Calculated properties

r2SCAN+rVV10 predicts that VCuTl2Se4 in C2 has a density of 6.63 g/cm³, an energy above competing phases of 14 meV/atom and a cohesive energy of 3.66 eV/atom.